Calculated properties

Within r2SCAN, KGdS4 (space group P4/nbm) is found to have a bulk elastic modulus of 44 GPa.
AlMnFe₂ (space group No. 139) was studied in Meep, on r2SCAN, where its WGP extinction ratio at 248 nm equals 24.8 dB and its TM transmittance of the wire-grid polarizer at 248 nm equals 45 %.
Within r2SCAN, RuNb₄ (space group No. 12) is found to have a magnetic moment per atom of 0.00 μB/atom.
Within r2SCAN, lead bismuth oxybromide (space group No. 107) is found to have a shear modulus G of 27 GPa and an elastic modulus (E) of 68 GPa.
Pt₂LaCaP₂ (space group No. 164) was studied in r2SCAN, where its crystal density equals 8.51 g cm⁻³, its signed distance to the hull of all other phases (positive above) equals 7 meV per atom, its cohesive energy of the solid equals 5.44 eV atom⁻¹ and its Fermi-level density of states equals 0.19 per eV per atom.
Within r2SCAN, with independent particles, GaTa₂C MAX phase is found to have a film k at 365 nm of 2.70 and an optical constant n of the film at a wavelength of 365 nm of 3.13.
OsRu₂V₅ (space group No. 139) was studied in r2SCAN+rVV10, where its magnetic moment per atom equals 0.00 μB/atom.
Within r2SCAN, SnNiSc (space group No. 62) is found to have an unscreened plasma frequency ω_p from the r²SCAN functional of 3.62 eV, an electrical resistivity of a square nanowire 8 nm wide at 300 K (r2SCAN) of 37.5 uOhm cm, a r2SCAN electron-phonon resistivity at 77 K in the Ziman approximation of 5.71 uOhm cm, a τ_Drude (300 K, r2SCAN) of 11.7 fs, a phonon-limited temperature coefficient of resistivity α (300 K) of 0.355 % per K and a resistivity anisotropy ρ_max/ρ_min (r2SCAN) of 1.79.
Nd₃CsSe₄ (space group No. 194) was studied in r2SCAN+rVV10, where its mean atomic volume equals 29.9 Å3/atom.
GaGeTe (space group R-3m) was studied in G0W0 with spin-orbit coupling, where its calculated band gap E_g equals 1.04 eV.
Within HSE06, CdMg₃O₄ (space group No. 8) is found to have a mean atomic volume of 12.9 Å3/atom.
CaB2C6 (space group P6/mmm) (temperature: 300) was studied in r2SCAN+rVV10, where its Γ_4ph/Γ_total of heat-carrying phonons at 300 K (r2SCAN, BTE) equals 5.9 %, its phonon mean-free-path at a normalised accumulated thermal conductivity of 0.5 at 300 K (Peierls–Boltzmann equation, r²SCAN) equals 48.5 nm and its gain in phonon thermal conductivity at 300 K on removing isotope scattering (r2SCAN with a dispersion correction) equals 10.65 %.
CaLiSb (space group No. 62) was studied in r2SCANh, where its electronic contribution to the dielectric constant equals 8.57, its frequency of the softest optical mode at the Brillouin-zone center equals 67 cm^-1 and its ω_max(Γ) with LO–TO splitting equals 363 cm^-1.
α-LaI₃O₉ was studied in r2SCAN, where its maximum thickness-mode coupling k_t² for longitudinal bulk acoustic waves equals 7.3 %, its highest longitudinal piezoelectric charge constant equals 13.4 pC/N, its piezoelectric coefficient e_33 along the direction of its maximum equals 0.75 C/m², its largest transverse piezoelectric stress coefficient e31,f of a film clamped in plane equals 0.39 C/m², its piezoelectric voltage coefficient g_33 along the direction of its maximum equals 119.9 mV m/N and its highest thin-film figure of merit for energy harvesting (e31,f²/ε) equals 1.3 GPa.
Within r2SCAN, Li7TaO6 (space group R3) is found to have a bulk elastic modulus of 103 GPa.
Within r2SCAN, NbTaO₂N₂ (space group No. 4) is found to have a static relative permittivity of 27.6.
MoMgN₂ (space group No. 194) was studied in HSE06, where its calculated direct band gap equals 2.38 eV and its calculated band gap including spin-orbit coupling equals 1.24 eV.
Within HSE06, InGd₃O₆ (space group No. 206) is found to have a calculated direct band gap of 3.71 eV.
Within r2SCAN, with independent particles, Tl₉Hg₂Cs (space group No. 141) is found to have a film k at 193 nm of 1.44, an optical constant n of the film at a wavelength of 193 nm of 0.63 and a film thickness required to reach an optical density of 3 at 193 nm of 81 nm.
ZnHg₂Se₃ (space group No. 9) was studied in r2SCAN+rVV10, where its mean atomic volume equals 26.6 Å3/atom.
Ag2ZnSiO4 (space group Pc) was studied in HISS, where its calculated E_g (HISS) equals 3.11 eV and its calculated E_g^dir − E_g (HISS) equals 0.09 eV.
chalcopyrite lithium aluminum ditelluride was studied in r2SCANh, where its calculated band gap E_g equals 3.25 eV.
The (110) surface of Li2Pd3Au7 (space group Fmmm) was studied in r2SCAN+rVV10, where its surface energy σ equals 1.29 J m⁻².
Within r2SCAN+U, with HSE06's ε∞, FeSbO4 (space group Cmmm) is found to have an ω_max(Γ) with LO–TO splitting of 794 cm^-1 and a Pekar factor 1/ε_∞ − 1/ε_0 of 0.147.
Y₄P₂Cl₃ (space group No. 164) was studied in vdW-DF-cx, where its magnetic moment per atom equals 0.00 μB/atom.
In₂Sr₃ (space group No. 139) was studied in r2SCAN+rVV10, where its intermediate-to-maximum principal plasma frequency ratio equals 1, its total solar absorptance of a smooth, flat surface equals 36 %, its visible light transmission (VLT) at 10 nm film thickness equals 48 %, its plasmonic FOM (−Re ε/Im ε) at 633 nm equals 0.98, its R(633 nm) equals 66 % and its reflectivity difference ΔR between polarisations at λ = 633 nm equals 4 points.
Within r2SCAN+rVV10, Zn₂HgPd₅ (space group No. 139) is found to have a crystal density of 12.11 g cm⁻³, a signed distance to the hull of all other phases (positive above) of -16 meV per atom, a cohesive energy of the solid of 3.73 eV atom⁻¹ and a Fermi-level density of states of 0.22 per eV per atom.
RuInO₄ (space group No. 13) was studied in r2SCAN, where its magnetic moment per atom equals 0.00 μB/atom.
CoFeY (space group No. 74) was studied in PBEsol, where its mean spin polarisation of the phonon-limited current equals 63 %, its max. current spin polarization P_max over all directions (e–ph scattering only) equals 74 %, its magnitude of the mean phonon-limited current spin polarization equals 63 % and its phonon-limited resistivity along the most conductive direction at 300 K equals 24.24 uOhm cm.
double perovskite lanthanum magnesium titanate was studied in r2SCAN+rVV10, where its calculated band gap E_g equals 3.69 eV.
Within r2SCAN, aluminium antimonide is found to have a λ (r2SCAN, 0.1 holes/atom) of 0.36, a r2SCAN logarithmically averaged phonon energy ħω_log at a doping of 0.1 holes per atom of 14.3 meV, a r2SCAN-based critical temperature for superconductivity in anisotropic theory under p-type doping of 0.1 holes per atom of 0.3 K and a r2SCAN superconducting transition temperature at a doping of 0.1 holes per atom of 0.3 K.
Within phonons alone in r2SCAN, at 300 K, Ba3O2Cl (space group P-3m1) is found to have a r2SCAN electron mean free path at 300 K of 4.9 nm.